Computed values

With r²SCAN, we obtain for DySCl (P21/c, no. 14) an rms displacement of Cl along the a axis at 298 K of 0.113 angstrom, an rms displacement of Cl along the b axis at 298 K of 0.141 angstrom and a u_rms,∥c(Cl, 298 K) of 0.135 angstrom.